At the SOGGA level, a neutral O monovacancy (V<sub>O</sub>) (3-fold site) in trigonal Hf<sub>5</sub>K<sub>4</sub>O<sub>12</sub> in P-3m1 (42-atom simulation cell, with respect to the elemental phases) (remark: doubtful: it includes the strain energy of another functional's geometry) shows a formation energy of 6.42 eV. At the rMS-RPBEl level, a neutral As monovacancy (V<sub>As</sub>) in hexagonal AsCaPt in P-6m2 (24-atom simulation cell, with respect to the elemental phases) (remark: doubtful: it includes the strain energy of another functional's geometry) shows a formation energy of 2.90 eV. According to HSE12, the orthorhombic AlTi<sub>3</sub>Zn(001) surface in Cmcm (7.8 Å thick film) has a calculated band gap of 0.00 eV. At the HSE06 hybrid DFT level, Sn at the As position (Sn<sub>As</sub>) in γ-As<sub>2</sub>Rh<sub>2</sub>Sr (1 out of 10) shows a density of states within about 0.4 eV of the Fermi level of 0.400 states/eV per atom.